formula & space group & case & functional & remark & result \\
\hline
monoclinic Na$_{2}$HOBr & P2$_{1}$/m, #11 & (010) surface plane, 7.4 Å thick film & MACE-MPA-0+D3(BJ) (machine-learned potential) & - & surface energy per unit area 0.5 J/m2 \\
tetragonal Ba$_{2}$Sr$_{4}$Bi$_{3}$O$_{2}$ & I4/mmm, #139 & - & r2SCAN & - & DOS within ~0.4 eV of E$_{F}$ 0.567 states/eV per atom \\
monoclinic LaMoCuAl$_{5}$ & C2, #5 & - & PBEsol+DMFT & - & max. long-lived d moment (PM state) 0.198 μ_B; largest instantaneous d-shell magnetic moment 1.731 μ_B; mass enhancement m*/m 1.077 \\
orthorhombic Y$_{2}$Au$_{3}$Al$_{4}$Sn & C222, #21 & Zn incorporated on the Al sublattice (site 1 of 3), substituted fraction x = 1/12 & BEEF-vdW & doubtful: it includes the strain energy of another functional's geometry & ΔE$_{sub}$ 0.6 eV \\
trigonal Ta$_{2}$Mo$_{3}$CrC$_{6}$ & P3m1, #156 & B incorporated on the C sublattice (site 1 of 6), substituted fraction x = 1/24 & MACE-MPA-0 (machine-learned potential) & - & ΔE$_{sub}$ 0.4 eV \\
ZrPt2Se4Te2 & Cm & sheet, 1 layer & r2SCAN+rVV10+SOC & doubtful: the gap is so narrow that the bands may be crossed or inverted & calculated direct band gap 0.405 eV \\
rhombohedral Cs$_{5}$CuBi$_{2}$ & R$\bar{3}$m, #166 & neutral missing Bi atom, 32-atom host supercell & WC & - & calculated widest band gap in the vicinity of the Fermi level 0.404 eV; calculated electronic gap between occupied and empty levels 0.000 eV \\
trigonal Zr$_{2}$TiS$_{6}$ & P$\bar{3}$m1, #164 & neutral missing Ti atom, 36-atom supercell, elemental reference states & PET-OMat-S (machine-learned potential) & doubtful: it includes the strain energy of another functional's geometry & formation enthalpy 7.4 eV \\
triclinic HfSnS$_{3}$Se & P$\bar{1}$, #2 & Br incorporated on the Se sublattice, substituted fraction x = 1/4 & SevenNet-l3i5+D3(BJ) (machine-learned potential) & - & ΔE$_{sub}$ -0.7 eV \\
monoclinic Sr$_{2}$P$_{2}$O$_{7}$ & C2/m, #12 & (110) surface plane, 11.4 Å thick film & vdW-DF-C09 & - & calculated VBM–CBM gap 4.5 eV \\
B$_{2}$S$_{2}$O$_{9}$ & - & neutral missing B atom in a sheet, 52-atom host supercell & PBEsol & doubtful & E$_{vac}$ − E$_{CBM}$ 9.0 eV \\
rhombohedral AgMnSe$_{2}$ & R3m, #160 & (11$\bar{2}$0) surface plane, 7.3 Å thick film & LDA & not the ground state & calculated VBM–CBM gap 0.0 eV \\
orthorhombic Sc$_{6}$Ag$_{5}$Bi & Immm, #71 & neutral missing Ag atom (site 3 of 3), 24-atom supercell, elemental reference states & PET-OMAD-S (machine-learned potential) & - & formation enthalpy 1.3 eV \\
monoclinic MnPtCo$_{2}$Ni$_{4}$B$_{8}$ & Cm, #8 & - & r2SCAN & - & E$_{form}$ -0.2 eV/atom \\
rhombohedral Nb$_{2}$GaC & R$\bar{3}$m, #166 & (11$\bar{2}$0) surface plane, 9.4 Å thick film & mBEEF & - & DOS within ~0.2 eV of E$_{F}$ 0.549 states/eV per atom \\
monoclinic BaNbP$_{2}$O$_{8}$ & C2/m, #12 & Cl incorporated on the O sublattice (site 2 of 3), substituted fraction x = 1/24 & vdW-DF-cx & doubtful: it includes the strain energy of another functional's geometry & ΔE$_{sub}$ 3.5 eV \\
NbPtSi & Pnma & Ag substituting for Pt, 1 in 8 & HSE12s & - & DOS within ~0.4 eV of E$_{F}$ 0.407 states/eV per atom \\
tetragonal CoPt$_{4}$ & I4/mmm, #139 & neutral missing Pt atom (next to 12 Pt), Co-rich limit, 25-atom supercell & LDA & doubtful: it includes the strain energy of another functional's geometry & formation enthalpy 1.4 eV \\
monoclinic Ca$_{3}$Y$_{3}$P$_{3}$Te$_{2}$S & Cm, #8 & - & PBEsol & doubtful & static dielectric constant 21 \\
tetragonal TaFe$_{2}$Pt & I$\bar{4}$m2, #119 & (100) surface plane, 5.6 Å thick film & HSEsol & - & calculated VBM–CBM gap 0.0 eV \\
orthorhombic RhPt$_{3}$In & Cmcm, #63 & (001) surface plane, 5.9 Å thick film & HSE12 & doubtful & DOS within ~0.2 eV of E$_{F}$ 0.500 states/eV per atom \\
rhombohedral Mg$_{2}$Cd$_{2}$Se$_{3}$Te & R3m, #160 & neutral antisite Te on the Cd sublattice (next to 1 Se and 3 Te), 32-atom host supercell & r2SCAN & - & average displacement of first-nearest-neighbor atoms away from the defect site 0.151 Å; maximum atomic displacement in the host lattice 0.542 Å \\
tetragonal La$_{3}$Fe$_{2}$N$_{3}$P$_{2}$ & I4/mmm, #139 & - & r2SCAN & - & lattice parameter a 3.793 Å; c-axis length 21.26 Å; calculated density 6.868 g/cm^3; mean nearest-neighbour distance 2.171 Å; minimum nearest-neighbour distance 1.722 Å \\
trigonal Ta$_{2}$CrMn$_{8}$Al & P3m1, #156 & - & PBEsol+DMFT & - & max. long-lived d moment (PM state) 2.519 μ_B; largest instantaneous d-shell magnetic moment 3.138 μ_B \\